Calculated properties

interstitial-site F at the 70° asymmetric boundary joining (10 -6 -4 1) and (8 -6 -2 -9) grain surfaces in Ru (hcp), site ranked 57 of 79 from the most stable by a learned potential, 0.99 solute atoms per nm²; r²SCAN (remark: it moved off that site as it relaxed); minimum F-Ru distance: 2.04 Å; Bader charge of the F solute: -0.72 e; Voronoi polyhedron volume of the F impurity: 12.4 Å3